According to r²SCAN, a (01-12)-oriented Ga2Hf5N3 surface (space group #166) (Ga termination above Hf, Hf, N and HfN) has a directionally averaged tensile surface stress of 2.2 N/m.
According to r²SCAN, a (111)-oriented cubic perovskite BaMoO3 surface (space group #221) (a half-occupied layer of Mo termination above BaO3) has a directionally averaged tensile surface stress of -0.8 N/m.
According to r2SCAN+rVV10, the (011) surface of Rb2PdSe2 (space group Immm) (ending in Rb over Se) has a directionally averaged tensile surface stress of 0.4 N/m.
According to r²SCAN, a (100)-oriented HoCuS2 surface (space group #62) (CuS termination above Ho) (remark: 4f levels left out) has a directionally averaged tensile surface stress of 0.0 N/m.
According to r²SCAN, a (111)-oriented ScCoC2 surface (space group #129) (C termination above ScC) has a directionally averaged tensile surface stress of 2.3 N/m.
At the r²SCAN level, the (101) surface of MgPt5As (space group P4/mmm) (ending in half a plane of Pt over Pt and Pt) shows a directionally averaged tensile surface stress of 0.3 N/m.
According to r2SCAN+rVV10, a (010)-oriented BaLaAuTe3 surface (space group #63) (Ba termination above 2 Te) has a directionally averaged tensile surface stress of -0.3 N/m.
At the r²SCAN level, a (110)-oriented MnPt8 surface (space group #139) (3 Pt termination above MnPt2) shows a directionally averaged tensile surface stress of 2.8 N/m.